Formula, Space group, Functional, Result
Fe2PtPdNi2, P4/mmm, HISS, density of states within about 0.2 eV of the Fermi energy 0.316 states/eV per atom; spin polarisation near the Fermi level -34.65 %; largest atomic spin magnetic moment 3.384 Bohr magnetons
CrRu2, "C2/m, no. 12", DFT-r2SCAN, density of states within about 0.2 eV of the Fermi energy 0.954 states/eV per atom